Calculated properties

the 7-cation-layer free-standing (0001) slab of hexagonal wurtzite AlN (P63mc) (2×2 supercell, 3 OH⁻ added on the face P points toward and 3 H⁺ on the opposite face, 1 substitutional Ga_Al per 33 Å² in the outermost cation layer of the face P points toward) was studied in r2SCAN on r2SCAN+rVV10 geometries (remark: not checked against measurements), where its solution energy (taking up wurtzite GaN and giving off wurtzite AlN) equals 0.062 eV per Ga.
Within r2SCAN on r2SCAN+rVV10 geometries, an m-Hf0.5Zr0.5O2 (-111) slab in vacuum (P21/c, 6 cation layers) (Hf and Zr in alternate planes, bare, 2 Ga on Hf sites and 1 O vacancy per 44 Å² cell, dopants in the outermost cation layer) (remark: not checked against measurements) is found to have a Ga solution energy with β-Ga2O3 as the Ga source and monoclinic HfO2 as the sink of 0.481 eV per Ga and a vacuum-level step change ΔΔE_vac (doped minus undoped, dopant side minus opposite side) of 0.17 eV.